Computed values

r2SCAN meta-GGA gives the U2BiN2 (101) surface [I4/mmm] (7.4-Å-thick slab) (remark: doubtful: the smearing may have much effect on the result) an E_vac − E_F of 2.67 eV.
BEEF-vdW predicts that the V3Cr2 (001) surface [I4/mmm] (7.3-Å-thick slab) has an E_vac − E_F of 4.06 eV.
r²SCAN+rVV10+SOC predicts that the Zr4Sn2CN (11-20) surface [P-3m1] (5.0-Å-thick slab) has an E_vac − E_F of 3.29 eV.
HSEsol predicts that the (110) surface of GaSn2Sb [I-42d] (6.7 Å film) (remark: doubtful) has an E_vac − E_F of 4.59 eV.
DFT (PBEsol) gives the Ti4CuAl3 (11-20) surface [R3m] (7.1-Å-thick slab) an E_vac − E_F of 3.67 eV.
r2SCAN meta-GGA predicts that the Y3Ag2Al (110) surface [P4/mmm] (5.0-Å-thick slab) has an E_vac − E_F of 3.30 eV.
r2SCAN meta-GGA gives the (110) surface of ZrTaIr2 [P4/mmm] (10.5 Å film) an E_vac − E_F of 4.15 eV.
optPBE-vdW predicts that the (110) surface of ScTi4Ir5 [P4/mmm] (8.3 Å film) has an E_vac − E_F of 4.43 eV.
r²SCAN+SOC predicts that a sheet of ThBrCl [P21/m] (1 layer) has an E_vac − E_F of 4.74 eV.
r²SCAN+SOC predicts that the Nb4W3 (0001) surface [R-3m] (19.4-Å-thick slab) has an E_vac − E_F of 4.12 eV.
DFT (PBEsol) predicts that the Mg2GaAl2 (100) surface [P2/m] (13.0-Å-thick slab) has an E_vac − E_F of 3.73 eV.
r²SCAN+SOC gives the (11-20) surface of Hf3Ti2In3 [P63/mcm] (8.2 Å film) an E_vac − E_F of 4.53 eV.